Crystal, Case, Method, Remark, Thermochemical threshold energy at 0 K [eV]
gas-phase DEA pathway of AgCl(C2H4) with AgCl⁻ as the ionic fragment and C2H4 as the neutral fragment, -, CCSD(T)//ωB97X-D3(BJ), not checked against measurements, -0.38
dissociative attachment process e + PdI2 → I⁻ + PdI in the gas phase, -, B2GP-PLYP-D3(BJ)//ωB97X-D3(BJ), not checked against measurements, -1.02
gas-phase dissociative electron attachment e⁻ + SnCl2(SMe2) → SnCl(SMe2)⁻ (as loosely held pieces) + Cl, -, B2GP-PLYP-D3(BJ)//ωB97X-D3(BJ), not checked against measurements, 3.21
the gas-phase ion-pair formation e⁻ + NBr → N⁺ + Br⁻ + e⁻, -, PBE0-D3(BJ)//ωB97X-D3(BJ), not checked against measurements, 13.80
Cl-atom loss on electron ionization of gaseous SiHClI2 (products: SiHI2⁺ + Cl + 2 e⁻), -, PBE0-D3(BJ)//ωB97X-D3(BJ), not checked against measurements, 11.81
gas-phase electron-impact dissociative ionization Mo(CO)2(N2) + e⁻ → N2⁺ + Mo(CO)2 + 2e⁻, -, CCSD(T)//ωB97X-D3(BJ), not checked against measurements; some of this molecule's thresholds have a large triples correction; a ground state's spin is unsure, 16.80
gas-phase electron-impact dissociative ionization TiCl2(NH3) + e⁻ → NH3⁺ + TiCl2 + 2e⁻, -, PBE0-D3(BJ)//ωB97X-D3(BJ), not checked against measurements, 11.31
gas-phase dissociative ionization e⁻ + GeH3(SiMe3) → GeH2(SiMe3) + H⁺ + 2 e⁻, -, r2SCAN-D4//ωB97X-D3(BJ), not checked against measurements, 16.93
gas-phase dissociative electron attachment e⁻ + Hthd → (CH3)3CC(OH)CHCO⁻ (rearranged) + tBu, "parent molecule: 2,2,6,6-tetramethyl-3,5-heptanedione (enol)", ωB97M-V//ωB97X-D3(BJ), not checked against measurements, 0.76
the gas-phase dissociative ionization e⁻ + TiOI2 → TiOI + I⁺ + 2 e⁻, -, r2SCAN-D4//ωB97X-D3(BJ), "not checked against measurements; includes a large, rough spin-orbit shift", 13.62
gas-phase DI process e⁻ + SiCl(OSiH3) → 2e⁻ + SiCl⁺ + SiH3O, -, B2GP-PLYP-D3(BJ)//ωB97X-D3(BJ), not checked against measurements, 12.80
gas-phase dissociative ionization e⁻ + ZrCl3(OPh) → ZrCl3⁺ + OPh + 2 e⁻, -, ωB97M-V//ωB97X-D3(BJ), not checked against measurements, 12.07
process GaH3(C2H4)(g) + e⁻ → GaH2(C2H4)(g) + H⁺(g) + 2e⁻, -, B2GP-PLYP-D3(BJ)//ωB97X-D3(BJ), not checked against measurements, 16.49
gas-phase dissociative electron attachment e⁻ + Zn(SiMe3) → Zn + SiMe3⁻, -, r2SCAN-D4//ωB97X-D3(BJ), not checked against measurements, -0.03
the gas-phase ion-pair formation e⁻ + Ir(acac)(chd) → Ir(acac)⁻ + chd⁺ + e⁻, "acac: acetylacetonato, chd: 1,3-cyclohexadiene", ωB97M-V//ωB97X-D3(BJ), not checked against measurements; a ground state's spin is unsure, 11.42
dissociative attachment process e + MoF5Cl → Cl⁻ + MoF5 in the gas phase, -, r2SCAN-D4//ωB97X-D3(BJ), not checked against measurements, -1.04
gas-phase dissociative electron attachment e⁻ + AlH2Et → AlHEt + H⁻, -, ωB97M-V//ωB97X-D3(BJ), not checked against measurements, 2.89
the gas-phase ion-pair formation e⁻ + TaBr2 → TaBr⁺ + Br⁻ + e⁻, -, r2SCAN-D4//ωB97X-D3(BJ), not checked against measurements; a ground state's spin is unsure, 8.54
the gas-phase ion-pair formation e⁻ + CHClBrI → CClBrI⁺ + H⁻ + e⁻, -, r2SCAN-D4//ωB97X-D3(BJ), not checked against measurements, 10.71
process CBrI2(g) + e⁻ → CI2(g) + Br⁺(g) + 2e⁻, -, ωB97M-V//ωB97X-D3(BJ), not checked against measurements, 14.16
gas-phase DI process e⁻ + Mo(SiH3)F5 → 2e⁻ + MoF5⁺ + SiH3, -, B2GP-PLYP-D3(BJ)//ωB97X-D3(BJ), not checked against measurements, 10.98
process FeOCl2(g) + e⁻ → FeCl2(g) + O⁺(g) + 2e⁻, -, r2SCAN-D4//ωB97X-D3(BJ), not checked against measurements; the double hybrid and the other functionals disagree, 16.94
dissociative electron attachment to gas-phase AsFCl yielding AsCl⁻ + F, -, PBE0-D3(BJ)//ωB97X-D3(BJ), not checked against measurements, 3.03
the gas-phase dissociative ionization e⁻ + HfCl2(OH) → HfCl(OH) + Cl⁺ + 2 e⁻, -, ωB97M-V//ωB97X-D3(BJ), not checked against measurements; the spin-orbit correction may lower a closed shell slightly too much, 18.03
gas-phase dissociative ionization e⁻ + HMe-amd → CH3NCCH3⁺ + NHMe + 2 e⁻, "parent molecule: N,N'-dimethylacetamidine", CCSD(T)//ωB97X-D3(BJ), -, 9.47
gas-phase DEA pathway of Si2H5Cl with SiH2Cl⁻ as the ionic fragment and SiH3 as the neutral fragment, parent molecule: chlorodisilane, CCSD(T)//ωB97X-D3(BJ), not checked against measurements, 1.40
process YF3(g) + e⁻ → YF2(g) + F⁺(g) + 2e⁻, -, PBE0-D3(BJ)//ωB97X-D3(BJ), not checked against measurements, 23.94
dissociative electron attachment to gas-phase CH2ClBr yielding CHClBr⁻ + H, -, B2GP-PLYP-D3(BJ)//ωB97X-D3(BJ), not checked against measurements, 2.55
gas-phase dissociative electron attachment e⁻ + W(vinyl)F5 → WF5⁻ + C2H3, -, B2GP-PLYP-D3(BJ)//ωB97X-D3(BJ), not checked against measurements, 0.23
Cl-atom loss on electron ionization of gaseous GaCl(PH3) (products: Ga(PH3)⁺ + Cl + 2 e⁻), -, r2SCAN-D4//ωB97X-D3(BJ), not checked against measurements, 10.16
gas-phase dissociative electron attachment e⁻ + ZrCl3(NEt2) → ZrCl2(NEt2) + Cl⁻, -, B2GP-PLYP-D3(BJ)//ωB97X-D3(BJ), not checked against measurements, 1.59
process MoOClBr(g) + e⁻ → MoOBr(g) + Cl⁺(g) + 2e⁻, -, PBE0-D3(BJ)//ωB97X-D3(BJ), not checked against measurements, 17.36